monoclinic PbZnS₂(010) (space group Cm), 5.7 Å film; GGA-PBEsol (remark: doubtful: the cells may differ in a second way, such as a distortion that only some of them made, so their differences needn't come from the stated change); surface energy per unit area: 0.57 J/m2
P2Te3 (space group Pnma), (010) surface, 3.8 Å film; LDA (remark: doubtful: it includes the strain energy of another functional's geometry); surface energy per unit area: 0.23 J/m2
trigonal ordered HgSe₀.₅Te₀.₅(112̄0) (space group P3m1), 9.1 Å film; WC (remark: doubtful: it includes the strain energy of another functional's geometry); surface energy per unit area: 0.11 J/m2
hexagonal HfN(101̄0) (space group P6₃/mmc), 10.9 Å film; PW91 (remark: doubtful: it includes the strain energy of another functional's geometry); surface energy per unit area: 2.07 J/m2